Simulation summary

compound  space group  theory  remark  result
rhombohedral Pt3Te2  R32  PET-OMat-S (machine-learned potential)  -  Voigt–Reuss–Hill shear modulus 31.45 GPa; modulus of elasticity (Hill average) 86.02 GPa; C11 155.7 GPa; C12 94.30 GPa; C13 77.28 GPa; C33 166.7 GPa
tetragonal BaIn2Te4  P4/nbm  PET-OMAD-S (machine-learned potential)  -  Voigt–Reuss–Hill shear modulus 11.60 GPa; modulus of elasticity (Hill average) 29.53 GPa; C11 35.01 GPa; C12 14.10 GPa; C13 12.62 GPa; C33 47.32 GPa
Mg2CdZn3O6  P3m1  MACE-MPA-0 (machine-learned potential)  -  Voigt–Reuss–Hill shear modulus 64.76 GPa; modulus of elasticity (Hill average) 170.8 GPa; C11 255.3 GPa; C12 111.9 GPa; C13 100.5 GPa; C33 280.5 GPa
tetragonal Hf2RhAu3  P4mm  SevenNet-0 (machine-learned potential)  -  Voigt–Reuss–Hill shear modulus 24.83 GPa; modulus of elasticity (Hill average) 70.99 GPa; C11 176.7 GPa; C12 163.2 GPa; C13 148.4 GPa; C33 242.9 GPa
rhombohedral BaPdAgZn  R3m  MACE-MPA-0 (machine-learned potential)  -  Voigt–Reuss–Hill shear modulus 17.20 GPa; modulus of elasticity (Hill average) 45.07 GPa; C11 78.75 GPa; C12 38.94 GPa; C13 19.37 GPa; C33 55.59 GPa
trigonal WIr2Si2  P-3m1  PET-MAD-S 1.6 (machine-learned potential)  doubtful: it relaxed to a cell whose proportions differ from the given one's by over 8%  Voigt–Reuss–Hill shear modulus 32.96 GPa; modulus of elasticity (Hill average) 93.89 GPa; C11 252.4 GPa; C12 222.6 GPa; C13 186.9 GPa; C33 209.1 GPa
tetragonal Mg4La5Y3  I4/mmm  PET-OMat-S (machine-learned potential)  -  Voigt–Reuss–Hill shear modulus 17.94 GPa; modulus of elasticity (Hill average) 44.95 GPa; maximum zone-centre phonon frequency ω_max of the modelled cell 203.5 cm^-1; mixing enthalpy with respect to P4/mmm MgLa2 and P4/mmm MgY2 2.290 meV atom⁻¹; polycrystalline Poisson's ratio ν (Hill average) 0.253; polycrystalline longitudinal sound velocity 3.423 km s⁻¹
orthorhombic Ba2Au  Cmce  PET-MAD-S 1.6 (machine-learned potential)  -  Voigt–Reuss–Hill shear modulus 7.85 GPa; modulus of elasticity (Hill average) 20.08 GPa; polycrystalline Poisson's ratio ν (Hill average) 0.278; polycrystalline longitudinal sound velocity 2.162 km s⁻¹; transverse sound velocity v_t of the polycrystalline aggregate 1.198 km s⁻¹; Debye temperature derived from elastic moduli 109.6 K